Simulation summary

Cu (Fm-3m, no. 225), substitutional-interstitial Al-O pair (Al on the Cu site), 108-site supercell, pair distance 1.73 Å, no shared host neighbors, O coordinated to 3 Cu
functional: r2SCAN
change in relaxation volume upon pair formation: 1.6 Å³
maximum displacement d_max of the host atoms: 0.29 Å
partial charge on aluminum from Bader analysis: 1.98 e
minimum Al-Cu distance: 2.38 Å
displacement of Al from the ideal lattice site: 0.30 Å
partial charge on oxygen from Bader analysis: -1.30 e

Al (Fm-3m), O-O pair (interstitial O), 108-site supercell, 2.34 Å apart, sharing 2 host neighbours, each O beside 4 Al
functional: r2SCAN
change in relaxation volume upon pair formation: 0.8 Å³
maximum displacement d_max of the host atoms: 0.19 Å
partial charge on oxygen from Bader analysis: -1.83 e
minimum O-Al distance: 1.83 Å